DFT results

Compound; Method; net adsorbate charge (Bader partitioning of the electron density) [e]; ΔΦ (after minus before adsorption) at one adsorbate per 1.4 nm² [eV]; Maximum harmonic vibrational wavenumber of the adsorbate [cm-1]
Ti(C2H5)Cl3 on Al-terminated Al3Ti(110); rev-vdW-DF2; -1.74; 0.07; 3001